Calculated properties

AsS<sub>3</sub>Sn (space group R-3) by r2SCAN+rVV10 => electron effective mass m* 0.46 m₀
F<sub>6</sub>IrY (space group R-3) by GGA-PBEsol (remark: without LO-TO splitting) => highest optical phonon frequency at Γ 643 cm^-1